LiNi2FeO4 in I4/mmm / r2SCAN+U, Reuss's bound at 300 K / bulk modulus at 300 K (Reuss average, r2SCAN+U) 172.7 GPa